Relaxed structures from a DFT study of Mg on Si's site at the Si core of the 30° Shockley partial in SiC (F-43m)

They can include metastable forms and reference structures, such as a clean host or a free molecule. Learned potentials proposed many of the starting structures, and made any amorphous part.

The defect in the dipole's cell (C288MgSi287), relaxed in r2SCAN:
576
Lattice="16.4965 -15.1155 0.7512 15.6266 15.1155 -0.6638 0 0 12.3218" pbc="T T T"
C 9.607 7.229 -0.279
Si 20.337 5.351 -0.161
C 20.322 7.226 -0.169
Si 11.403 7.862 -0.194
Si 22.09 7.86 -0.225
C 11.424 9.748 -0.177
Si 13.271 2.825 -0.09
Si 18.614 2.831 -0.071
C 13.224 4.707 -0.143
C 18.573 4.713 -0.118
Si 15.001 5.339 -0.121
C 14.987 7.223 -0.134
Si 16.763 7.852 -0.129
C 16.772 9.736 -0.107
Si 13.212 10.375 -0.113
Si 18.546 10.362 -0.124
C 18.571 12.246 -0.074
Si 11.667 0.301 0.041
Si 16.941 0.311 0.041
C 16.855 2.195 -0.048
C 13.267 12.264 -0.043
Si 15.057 12.892 -0.024
C 9.974 -0.363 0.114
C 15.18 -0.32 0.055
Si 9.988 -2.251 0.228
Si 20.633 -2.205 0.181
C 24.113 -2.824 0.264
Si 8.252 -4.814 0.365
Si 24.281 -4.671 0.358
C 8.273 -2.995 0.359
C 6.464 -5.393 0.454
Si 4.705 -2.235 0.546
Mg 26.115 -2.206 0.625
C 4.735 -0.339 0.656
Si 3.047 0.317 0.741
C 31.679 -0.323 0.842
C 26.37 -0.123 0.935
Si 29.921 0.31 0.89
C 3.236 2.208 0.91
Si 5.058 2.82 0.971
Si 26.554 2.903 1.123
C 5.097 4.711 1.055
Si 24.789 0.544 1.224
C 26.547 4.772 1.165
Si 6.905 5.32 1.186
Si 8.71 7.887 1.23
C 7.368 -0.502 1.258
C 8.785 2.144 1.315
C 24.757 2.348 1.273
C 10.525 4.7 1.326
Si 22.994 5.388 1.294
C 22.985 7.252 1.3
Si 10.565 2.811 1.383
Si 21.261 2.856 1.413
C 15.904 4.709 1.428
C 21.236 4.732 1.373
Si 12.313 5.335 1.379
Si 17.674 5.341 1.42
C 12.305 7.221 1.36
C 17.658 7.222 1.407
Si 14.089 7.853 1.402
Si 19.429 7.852 1.38
C 14.107 9.741 1.427
C 19.431 9.73 1.398
Si 15.889 10.37 1.444
C 14.181 2.193 1.474
C 19.517 2.204 1.476
Si 15.949 2.826 1.477
C 15.937 12.26 1.504
Si 17.719 12.893 1.493
C 12.526 -0.326 1.62
C 17.857 -0.319 1.595
C 23.21 -0.272 1.594
Si 9 0.27 1.57
Si 14.28 0.309 1.585
Si 19.611 0.32 1.573
C 14.4 -12.899 1.687
Si 16.186 -12.273 1.667
C 16.231 -10.381 1.728
Si 18.018 -9.756 1.739
Si 16.219 -4.719 1.738
C 16.172 -2.833 1.69
Si 12.608 -2.209 1.706
Si 17.942 -2.206 1.688
Si 12.698 -9.729 1.775
C 12.69 -7.851 1.795
C 18.029 -7.864 1.763
Si 14.466 -7.228 1.763
Si 19.818 -7.241 1.797
C 14.444 -5.345 1.752
C 19.805 -5.346 1.78
Si 10.887 -4.732 1.815
Si 21.597 -4.716 1.821
C 10.854 -2.852 1.78
C 21.539 -2.813 1.779
Si 7.358 -2.303 1.839
Si 23.345 -2.198 1.767
C 23.414 -7.887 1.914
Si 9.136 -7.244 1.896
C 9.124 -5.379 1.908
C 25.217 -5.318 1.946
Si 5.574 -4.763 2.008
C 5.591 -2.893 2.035
Si 27.04 -4.696 2.111
Si 5.796 0.274 2.112
C 27.164 -2.873 2.316
Si 28.876 -2.234 2.279
C 2.189 -0.327 2.274
Si 0.44 0.312 2.321
C 29.003 -0.312 2.414
Si 27.282 0.385 2.467
C 5.989 2.152 2.502
C 27.389 2.267 2.657
Si 25.666 5.389 2.729
Si 7.816 2.745 2.778
Si 23.868 2.933 2.831
C 7.813 4.662 2.764
C 23.885 4.781 2.824
Si 9.606 5.323 2.837
C 9.608 7.228 2.801
C 13.22 4.703 2.937
Si 20.337 5.354 2.919
C 14.988 7.221 2.946
C 20.323 7.231 2.91
Si 11.407 7.85 2.89
Si 22.092 7.869 2.853
C 11.429 9.728 2.913
C 11.483 2.182 2.966
C 16.856 2.196 3.029
C 22.153 2.235 2.961
Si 13.265 2.818 2.992
Si 18.613 2.833 3.008
C 18.574 4.715 2.96
Si 15 5.336 2.959
Si 16.766 7.852 2.951
C 16.78 9.739 2.973
Si 13.217 10.371 2.971
Si 18.557 10.367 2.955
C 18.604 12.258 3.004
C 15.194 -0.322 3.13
C 20.518 -0.308 3.141
Si 11.584 0.303 3.133
Si 16.946 0.311 3.116
Si 22.243 0.363 3.079
C 13.295 12.267 3.054
Si 15.068 12.892 3.066
C 17.059 -12.904 3.197
Si 18.856 -12.276 3.208
C 13.509 -2.84 3.245
Si 15.27 -2.207 3.217
C 9.791 -0.344 3.215
Si 13.543 -12.249 3.25
C 13.571 -10.364 3.301
C 18.904 -10.385 3.28
Si 20.702 -9.764 3.335
Si 15.351 -9.743 3.278
C 15.354 -7.857 3.3
Si 11.802 -7.232 3.347
Si 17.136 -7.233 3.3
C 11.784 -5.357 3.34
C 17.118 -5.345 3.287
Si 13.551 -4.722 3.292
Si 18.9 -4.721 3.303
C 18.848 -2.83 3.256
Si 9.943 -2.218 3.312
Si 20.625 -2.203 3.273
C 10.03 -7.866 3.409
C 20.719 -7.867 3.352
Si 22.517 -7.241 3.425
C 22.517 -5.333 3.393
C 24.326 -2.763 3.402
C 6.456 -5.375 3.533
Si 8.216 -4.734 3.451
Si 24.32 -4.688 3.452
C 8.18 -2.818 3.45
Si 4.768 -2.243 3.621
Si 26.193 -2.223 3.697
C 4.948 -0.35 3.712
Si 3.146 0.302 3.803
C 31.65 -0.322 3.924
C 26.312 -0.291 3.965
Si 29.901 0.321 3.967
C 3.261 2.197 3.983
Si 5.073 2.809 4.044
C 5.104 4.707 4.128
Si 26.552 2.917 4.217
C 26.542 4.776 4.254
Si 6.907 5.318 4.263
Si 8.711 7.872 4.314
Si 24.762 0.515 4.363
C 8.751 2.125 4.415
C 24.771 2.317 4.357
C 10.518 4.69 4.408
Si 22.988 5.392 4.378
C 12.307 7.21 4.443
C 22.982 7.254 4.374
Si 10.552 2.796 4.47
Si 21.251 2.856 4.503
C 15.905 4.707 4.508
C 21.231 4.732 4.453
Si 12.312 5.325 4.462
Si 17.674 5.34 4.5
C 17.658 7.221 4.488
Si 14.092 7.847 4.483
Si 19.429 7.851 4.461
C 14.112 9.736 4.506
C 19.43 9.727 4.481
Si 15.895 10.367 4.523
Si 14.283 0.307 4.646
C 14.184 2.191 4.551
C 19.507 2.205 4.556
Si 15.95 2.824 4.556
C 15.95 12.258 4.583
Si 17.729 12.893 4.567
Si 16.184 -12.27 4.749
C 12.533 -0.329 4.667
C 17.841 -0.319 4.673
C 23.182 -0.285 4.672
Si 19.59 0.321 4.656
C 14.396 -12.897 4.771
C 16.229 -10.379 4.809
Si 18.017 -9.752 4.82
C 18.03 -7.861 4.843
Si 14.465 -7.229 4.846
C 14.443 -5.346 4.835
Si 16.217 -4.72 4.82
C 10.854 -2.858 4.834
C 16.167 -2.835 4.773
C 21.569 -2.813 4.848
Si 12.607 -2.213 4.772
Si 17.934 -2.206 4.771
Si 8.929 0.262 4.822
Si 12.696 -9.729 4.859
C 12.688 -7.852 4.879
Si 19.821 -7.238 4.878
C 19.811 -5.343 4.86
Si 10.887 -4.736 4.881
Si 21.603 -4.715 4.906
Si 23.366 -2.187 4.882
C 23.416 -7.887 4.994
Si 9.134 -7.247 4.957
C 9.124 -5.383 4.953
C 25.219 -5.331 5.037
Si 5.572 -4.768 5.099
C 5.58 -2.902 5.147
Si 7.337 -2.296 5.1
Si 27.029 -4.726 5.18
C 27.052 -2.816 5.282
Si 28.877 -2.222 5.337
C 2.201 -0.324 5.317
Si 0.447 0.314 5.375
Si 5.721 0.291 5.364
C 28.981 -0.314 5.491
Si 27.25 0.359 5.596
C 5.956 2.177 5.6
C 7.341 -0.49 5.68
C 27.373 2.242 5.73
C 7.808 4.671 5.845
Si 25.655 5.396 5.815
Si 7.797 2.76 5.869
Si 23.867 2.926 5.926
C 23.876 4.783 5.895
Si 9.606 5.322 5.919
C 9.609 7.226 5.883
Si 22.089 7.861 5.934
C 11.5 2.182 6.045
C 22.146 2.226 6.035
C 13.226 4.701 6.017
C 18.571 4.713 6.042
Si 15.003 5.334 6.04
Si 20.335 5.351 6.002
C 14.99 7.218 6.026
C 20.321 7.226 5.991
Si 16.766 7.849 6.032
Si 11.407 7.85 5.964
C 11.426 9.746 5.979
Si 13.222 10.368 6.045
Si 18.55 10.362 6.036
C 16.852 2.195 6.112
Si 13.273 2.821 6.07
Si 18.61 2.832 6.092
C 16.777 9.733 6.054
C 18.578 12.246 6.086
C 13.272 12.262 6.113
Si 15.071 12.892 6.135
C 15.175 -0.322 6.213
C 20.487 -0.309 6.204
Si 11.668 0.3 6.202
Si 16.934 0.31 6.198
Si 22.219 0.344 6.165
C 17.063 -12.905 6.271
Si 13.535 -12.26 6.331
Si 18.861 -12.277 6.283
C 13.496 -2.836 6.326
C 18.851 -2.833 6.329
Si 15.26 -2.206 6.297
Si 20.627 -2.2 6.348
C 9.975 -0.364 6.275
C 13.565 -10.373 6.383
C 18.906 -10.386 6.355
Si 20.704 -9.769 6.412
Si 15.348 -9.748 6.359
C 15.353 -7.861 6.38
C 20.72 -7.871 6.431
Si 11.796 -7.228 6.43
Si 17.135 -7.236 6.38
C 11.773 -5.35 6.421
C 17.118 -5.348 6.367
Si 13.544 -4.72 6.373
Si 18.9 -4.722 6.383
Si 9.988 -2.252 6.389
C 10.02 -7.85 6.491
Si 22.517 -7.246 6.508
C 22.517 -5.337 6.476
Si 8.251 -4.814 6.526
Si 24.317 -4.694 6.545
C 8.274 -2.995 6.519
C 24.314 -2.766 6.494
C 6.463 -5.393 6.612
Si 4.71 -2.235 6.706
Si 26.151 -2.189 6.802
C 4.736 -0.338 6.816
Si 3.049 0.317 6.9
C 31.673 -0.322 6.992
Si 29.919 0.317 7.047
C 26.286 -0.279 7.088
C 3.238 2.209 7.07
Si 5.059 2.819 7.132
C 5.098 4.711 7.216
Si 26.523 2.903 7.302
C 26.541 4.77 7.33
Si 6.904 5.318 7.348
C 7.369 -0.503 7.419
C 24.747 2.35 7.428
Si 8.71 7.869 7.398
C 8.785 2.143 7.476
Si 10.565 2.808 7.544
C 10.526 4.697 7.486
C 21.232 4.731 7.534
Si 12.316 5.328 7.537
Si 22.988 5.394 7.457
C 12.309 7.21 7.514
C 22.982 7.257 7.458
Si 19.43 7.852 7.542
C 14.182 2.191 7.637
C 19.51 2.204 7.638
Si 15.949 2.824 7.64
Si 21.259 2.851 7.583
C 15.904 4.707 7.59
Si 17.674 5.34 7.582
C 17.659 7.222 7.569
Si 14.092 7.848 7.561
C 14.112 9.737 7.582
C 19.432 9.73 7.559
Si 15.894 10.367 7.602
C 23.083 -0.312 7.685
Si 9.001 0.269 7.73
Si 14.281 0.308 7.747
Si 19.589 0.318 7.732
C 15.947 12.258 7.658
Si 17.725 12.892 7.651
C 14.399 -12.902 7.846
Si 16.187 -12.274 7.827
C 16.164 -2.836 7.847
Si 17.931 -2.208 7.845
C 12.526 -0.326 7.781
C 17.839 -0.321 7.753
Si 24.72 0.528 7.757
C 16.229 -10.383 7.888
Si 18.017 -9.757 7.9
Si 12.691 -9.733 7.939
C 18.029 -7.866 7.923
Si 14.463 -7.231 7.924
C 14.441 -5.348 7.912
C 19.806 -5.35 7.94
Si 16.215 -4.721 7.898
C 10.854 -2.852 7.941
C 21.548 -2.826 7.924
Si 12.607 -2.21 7.867
C 12.687 -7.855 7.956
Si 19.818 -7.242 7.959
Si 10.886 -4.732 7.976
Si 21.595 -4.719 7.989
Si 7.359 -2.303 8
Si 23.335 -2.178 7.96
C 23.414 -7.889 8.076
Si 9.133 -7.242 8.058
C 9.123 -5.377 8.069
C 25.219 -5.336 8.117
Si 5.575 -4.763 8.169
C 5.592 -2.893 8.197
Si 27.031 -4.733 8.261
C 27.06 -2.832 8.312
Si 5.796 0.273 8.273
Si 28.885 -2.228 8.416
C 2.189 -0.327 8.431
Si 0.441 0.313 8.479
C 29.024 -0.323 8.563
Si 27.297 0.324 8.661
C 5.988 2.151 8.663
C 27.377 2.228 8.8
Si 7.816 2.744 8.939
C 7.812 4.66 8.924
Si 25.659 5.394 8.893
Si 23.886 2.951 9
C 23.875 4.801 8.982
Si 9.606 5.319 8.999
C 9.608 7.22 8.963
Si 11.408 7.842 9.037
Si 22.092 7.871 9.015
C 11.431 9.714 9.044
C 11.483 2.182 9.128
C 22.161 2.226 9.117
C 13.22 4.703 9.099
C 18.574 4.714 9.123
Si 15 5.336 9.121
Si 20.338 5.354 9.081
C 14.988 7.221 9.107
C 20.323 7.231 9.072
Si 16.766 7.852 9.113
C 16.779 9.739 9.134
Si 13.216 10.367 9.123
Si 18.557 10.367 9.117
Si 22.218 0.331 9.233
C 16.857 2.196 9.193
Si 13.265 2.818 9.154
Si 18.615 2.832 9.172
C 13.291 12.261 9.184
C 18.603 12.258 9.165
Si 15.066 12.89 9.211
C 15.194 -0.322 9.295
C 20.484 -0.313 9.295
Si 11.585 0.303 9.295
Si 16.946 0.31 9.281
C 17.06 -12.905 9.355
Si 13.533 -12.265 9.409
Si 18.857 -12.277 9.369
C 18.904 -10.386 9.441
Si 15.347 -9.75 9.439
C 17.113 -5.35 9.446
C 13.509 -2.84 9.406
C 18.835 -2.836 9.403
Si 15.269 -2.207 9.378
Si 20.607 -2.207 9.422
C 9.791 -0.343 9.376
C 13.565 -10.375 9.461
Si 20.701 -9.766 9.497
C 15.351 -7.862 9.46
C 20.718 -7.869 9.513
Si 11.801 -7.231 9.509
Si 17.133 -7.237 9.46
C 11.784 -5.356 9.5
Si 13.55 -4.722 9.453
Si 18.894 -4.725 9.462
Si 9.944 -2.218 9.474
C 10.029 -7.861 9.569
Si 22.516 -7.243 9.59
C 22.516 -5.335 9.554
Si 8.216 -4.732 9.613
Si 24.319 -4.683 9.625
C 8.18 -2.817 9.612
C 24.319 -2.753 9.562
C 6.456 -5.373 9.695
Si 4.768 -2.244 9.783
Si 26.204 -2.221 9.887
C 4.946 -0.351 9.873
Si 3.143 0.301 9.964
C 31.66 -0.325 10.08
Si 29.913 0.311 10.139
Si 24.781 0.514 10.144
C 3.259 2.195 10.144
C 26.422 -0.32 10.198
Si 5.072 2.808 10.205
C 5.102 4.704 10.289
Si 26.547 2.913 10.377
C 26.548 4.779 10.407
Si 6.905 5.317 10.423
C 24.785 2.341 10.515
Si 22.99 5.398 10.537
C 22.982 7.259 10.539
Si 8.708 7.877 10.475
C 8.751 2.125 10.576
Si 10.551 2.796 10.632
C 10.517 4.69 10.57
C 21.234 4.732 10.614
Si 12.31 5.33 10.622
C 12.302 7.217 10.601
C 17.657 7.222 10.65
Si 14.088 7.852 10.643
Si 19.428 7.851 10.623
C 19.428 9.728 10.643
C 14.184 2.193 10.714
C 19.515 2.204 10.72
Si 15.951 2.825 10.719
Si 21.263 2.853 10.655
C 15.904 4.709 10.67
Si 17.674 5.34 10.662
C 14.106 9.739 10.665
Si 15.889 10.369 10.683
C 15.939 12.259 10.739
Si 17.721 12.893 10.726
C 12.534 -0.328 10.83
C 17.848 -0.32 10.844
C 23.197 -0.28 10.793
Si 14.285 0.308 10.81
Si 19.6 0.319 10.82
C 14.4 -12.902 10.925
Si 16.183 -12.273 10.907
C 16.169 -2.835 10.933
Si 12.609 -2.212 10.934
Si 17.937 -2.208 10.93
C 16.228 -10.381 10.969
Si 18.015 -9.754 10.981
Si 12.696 -9.729 11.019
C 12.69 -7.851 11.038
C 18.026 -7.865 11.003
Si 14.465 -7.229 11.006
Si 19.816 -7.242 11.04
C 14.443 -5.346 10.995
C 19.801 -5.349 11.018
Si 10.888 -4.735 11.043
Si 16.217 -4.72 10.98
C 10.855 -2.857 10.996
C 21.524 -2.816 10.976
Si 23.323 -2.189 11.036
Si 8.928 0.262 10.983
Si 9.135 -7.244 11.118
C 9.125 -5.381 11.115
Si 21.59 -4.715 11.065
C 23.413 -7.893 11.154
C 25.216 -5.337 11.192
Si 5.571 -4.768 11.262
Si 27.041 -4.726 11.323
C 5.578 -2.902 11.31
C 27.15 -2.913 11.281
Si 7.336 -2.296 11.262
Si 28.858 -2.242 11.485
C 2.2 -0.325 11.479
Si 0.446 0.311 11.539
Si 5.719 0.29 11.526
C 29.023 -0.324 11.661
Si 27.295 0.347 11.743
C 7.34 -0.49 11.841
C 5.955 2.176 11.761
C 27.401 2.255 11.869
Si 7.797 2.76 12.03
C 7.807 4.671 12.006
Si 25.663 5.398 11.97
Si 23.889 2.931 12.052
C 23.884 4.787 12.057
Si 9.604 5.326 12.08
C 11.5 2.184 12.206
C 22.164 2.238 12.195
Si 22.27 0.363 12.289
C 17.061 -12.907 12.431
Si 18.858 -12.28 12.444
C 20.533 -0.308 12.379
Si 13.542 -12.255 12.486
C 13.573 -10.366 12.542
C 18.903 -10.39 12.516
Si 15.351 -9.745 12.52
C 15.355 -7.858 12.541
Si 17.136 -7.234 12.541
C 17.118 -5.346 12.528
Si 13.546 -4.718 12.534
Si 18.9 -4.722 12.543
C 13.5 -2.835 12.488
C 18.853 -2.831 12.491
Si 15.265 -2.205 12.46
Si 20.699 -9.774 12.573
C 20.711 -7.881 12.591
Si 11.799 -7.226 12.589
C 22.493 -5.365 12.632
C 11.776 -5.348 12.582
C 10.023 -7.848 12.65
Si 22.505 -7.253 12.666
